Calculated properties

With DFT (r2SCAN), we obtain for CsCl-type cobalt monosilicide [Pm-3m] (under biaxial strain of -4.5% in the (001) plane) a spin polarization near EF of -24.63 %, a highest spin magnetic moment among all atomic sites of 0.637 μ_B and an average of the two in-plane principal stresses (tension taken as positive) of -4.894 GPa.
With DFT (LDA), we obtain for monoclinic HfSn₂F₈ [C2/m] a harmonic average of the effective mass of holes over crystal directions of 1.060 m₀.
With DFT (PBEsol), we obtain for rhombohedral AlInO₃ [R3c] a Debye temperature from elastic constants of 618.2 K.
With DFT (PBEsol), we obtain for MgPb3SnTe5 [R-3m] (R3m order with 14% unlike pairs) a computed bandgap energy of 0.34 eV.
With TASK, we obtain for tetragonal VWO₄ [I4₁md] (uniaxial [100] strain of -1.5%) a D(E) averaged from about 0.4 eV below to about 0.4 eV above EF of 0.347 states/eV per atom.
With DFT (r2SCAN), we obtain for tetragonal Ni₄Co₁₅Fe [P4/mmm] (under an applied pressure of 5 GPa) a volume strain εV of -2.541 %.
Calculations on trigonal CsGeO₆I [P312] with DFT (r2SCAN) yield an effective mass of electrons of 0.61 m₀.
Calculations on tetragonal Ag₂Y₃La [P4/mmm] (uniaxial [110] strain of +1.2%) with r2SCAN+SOC yield a V/N of 27.9 Å³ per atom.
With EAM (force field), we obtain for tetragonal Mo₆Ta [I4/mmm] an arithmetic mean of the Voigt and Reuss shear moduli of 113.5 GPa, a VRH Young's modulus of 296.0 GPa, a second-order elastic constant C11 of 410.8 GPa, a second-order elastic constant C12 of 171.2 GPa, a second-order elastic constant C13 of 172.3 GPa and a second-order elastic constant C33 of 413.2 GPa.
With B3LYP, we obtain for trigonal Al₄In₂As₅P [P3m1] a computed bandgap energy of 1.96 eV.
In the lab, PbSe (Fm-3m) shows an electron mass of 0.3 m_e (average weighted mass). Calculations on rhombohedral lead monoselenide [R3m] with DFT (PBEsol) yield an effective mass of electrons of 0.85 m₀.
Calculations on cubic CoBa₂PO₆ [Fm-3m] with DFT (r2SCAN) (remark: doubtful: the run may have ended in a false, metastable or unconverged electronic or spin state) yield a lowest zone-centre optic mode frequency (negative when imaginary) of -836.1 cm^-1.
With PET-MAD-S 1.6 (machine-learned potential), we obtain for D022 NbPd3 [I4/mmm] (-1.2% biaxial strain in the (001) plane) an E(ε) − E(0) of 4.185 meV atom⁻¹ and an average of the two in-plane principal stresses (tension taken as positive) of -3.689 GPa.
As measured, Si0.5Ge0.5 (alloy, amorphous) has an optical gap of 1.45 eV (film, hydrogenated a-Si,Ge:H, about 50 at.% Ge, glow discharge, Tauc plot). With DFT (r2SCAN), we obtain for tetragonal SiGe [I-4m2] (keeping the SiSn lattice) a computed bandgap energy of 0.00 eV.
With DFT (LDA), we obtain for RbCuF6 [R-3m] (on the lattice of RbAgF6) a computed Eg^dir of 0.632 eV.
With GFN1-xTB (tight binding), we obtain for Ge5Si8C [R3m] (-2% biaxial strain in the (0001) plane) a D(E) averaged from about 0.4 eV below to about 0.4 eV above EF of 0.106 states/eV per atom, an E(ε) − E(0) of 10.52 meV atom⁻¹ and an average of the two in-plane principal stresses (tension taken as positive) of -3.974 GPa.